clean InP(110) surface
functional: r²SCAN ΔSCF on r²SCAN+rVV10 geometries
core-level P 2p3/2 binding energy (interior line, about 4 Å deep, from the vacuum level, calibrated to one measured line): 133.32 eV